DFT results

* MgO₂Sn(010) surface (P2₁/m), 3.6 Å film: HSE06@PBE calculated bandgap energy 2.82 eV
* Pb₂Pd(100) surface (I4/mcm), 10.5 Å film: DFT (LDA) DOS near EF (about ±0.2 eV) 0.666 states/eV per atom
* hexagonal close-packed K(0001) surface, 3.9 Å film: PBE+D3(BJ) DOS near EF (about ±0.2 eV) 0.768 states/eV per atom
* HgNb₆Sn (Pm-3): LAK (remark: doubtful) DOS near EF (about ±0.4 eV) 1.188 states/eV per atom
* Fe₂SSe (P4/nmm), Sb incorporated on the Se sublattice (SbSe), under +1.5% of biaxial strain in the (001) plane, 12.5% Sb: rev-vdW-DF2 (remark: doubtful) lattice parameter along the a axis 3.654 Å, c-axis length 10.44 Å, average nearest-neighbor distance at the 4-coordinate dopant site 2.513 Å, per-atom volume change ΔV/V0 1.371 %
* HfZrAs2 (P-6m2), Sb substituting for As (next to 3 Hf and 3 Zr), 6.25% Sb: DFT-PBEsol DOS near EF (about ±0.4 eV) 0.357 states/eV per atom
* Fe(110) surface (Fm-3m), 8.4 Å film: DFT (LDA) (remark: doubtful: it includes the strain energy of another functional's geometry) E_surf 3.91 J m⁻²; vs lab value: Fe (δ, Im-3m): mean surface energy 2.22 J/m² (high temperature, printed temperature unit doubtful)
* LiMgN, slab model of the (101) surface, about 12 Å thick, with Ag for the outermost Li: DFT-PBEsol average nearest-neighbour interatomic distance 2.108 Å, vertical height h between the lowest and highest atoms 10.76 Å, dNN between a substituted site and the rest of the film 2.271 Å